We ran transition-state theory on r2SCAN+rVV10 (no better than guessing on published processes) on the initial uptake of HfCl4 after the inhibitor butanal (100 Pa; a layer with a one-molecule gap in each cell wherever it stays) on bare TiN(100) versus amorphous SiO2 with 4.1 OH per nm² (precursor at 10 Pa) (remark: this method missed its lab check on sticking probabilities; first steps on ideal surfaces, not a film's selectivity; one patch of a glass that a learned potential made; the slab has a lower form; this approach missed its lab check on selectivity; uptake on TiN(100) is rough) and found that its log10 of the uptake rate on TiN(100) over that on SiO<sub>2</sub> at 150 °C is 0.0 and its log10 of the uptake rate on TiN(100) over that on SiO<sub>2</sub> at 250 °C is -0.2.